- VTi2ZrSi4 (Pmmm, no. 47): r2SCAN theoretical band gap 0.00 eV
- FeAu (R-3m, no. 166), on the lattice of NiFe: SCAN theoretical band gap 0.00 eV
- MgZn2S3 (P3m1): PBEsol+D3 theoretical band gap 2.24 eV
- GeS (germanium monosulfide) (Fm-3m, no. 225), on the lattice of GeSe: LDA+SOC theoretical band gap 0.00 eV [measured: unstrained GeS (Pnma): band gap 1.6 eV]